At the r2SCAN level, LiLaMg2Ge2 (P-3m1) shows an interband ε2 (0.5 eV) of 8.0, an interband ε2 (0.75 eV) of 14, an interband ε2 (1 eV) of 16, an interband ε2 (1.25 eV) of 16, an interband ε2 (1.5 eV) of 20 and an interband ε2 (2 eV) of 18.